First-principles data

r²SCAN run on Fe3Ga2Mn4 (P-1) finished: ΔEf = -0.06 eV per atom